Computed values

Crystal & Space group & Functional & Computed E_gap [eV] \\
\hline
K2TcFCl5 & I4mm & r²SCAN+SOC & 0.00 \\